First-principles data

single Ar atom on free-standing monolayer 1H-WSe2 with two Se vacancies, one per face, as close together as possible by transition-state theory on r2SCAN+rVV10 (remark: not checked against measurements; bonds of the sheet break open; new bonds form within the sheet; rough, by a factor of ten or more; no tunnelling) => base-10 logarithm of the membrane-crossing rate per opening in s⁻¹ from the gas phase at 1 bar and 25 °C -87.5, base-10 logarithm of the per-pore translocation prefactor in s⁻¹ from the gas phase at 1 bar and 25 °C 5.8, base-10 logarithm of the membrane-crossing rate per opening in s⁻¹ from the gas phase at 1 bar and 400 °C -35.4, base-10 logarithm of the per-pore translocation prefactor in s⁻¹ from the gas phase at 1 bar and 400 °C 6.0
one H2O molecule on free-standing graphene with a four-atom hole (one C and its three neighbours) by transition-state theory on RPBE-D3(0) on r2SCAN+rVV10 geometries (remark: not checked against measurements; assumes that the spin changes freely; rough, by a factor of ten or more; no tunnelling) => base-10 logarithm of the membrane-crossing rate per opening in s⁻¹ from the gas phase at 1 bar and 25 °C -56.2, base-10 logarithm of the membrane-crossing rate per opening in s⁻¹ from the gas phase at 1 bar and 400 °C -22.3
one Br atom on free-standing graphene with a four-atom hole (one C and its three neighbours) by transition-state theory on rev-vdW-DF2 on r2SCAN+rVV10 geometries (remark: not checked against measurements; bonds of the sheet break open; rough, by a factor of ten or more; no tunnelling) => log₁₀ of the rate in s⁻¹ of crossing the membrane's permeation barrier from the landing site (T = 25 °C) -9.4, log₁₀ of the rate in s⁻¹ of crossing the membrane's permeation barrier from the landing site (T = 400 °C) 2.3